rev-vdW-DF2//r2SCAN+rVV10 run on AlN(10-10) + 13.0 Cl/nm² (adsorbed on the bare surface), 0.93 nm² cell (remark: a rebuilt layer, which a real surface needn't reach) finished: shift of the vacuum level from the unmodified surface, relative to the potential deep in the slab = 2.27 eV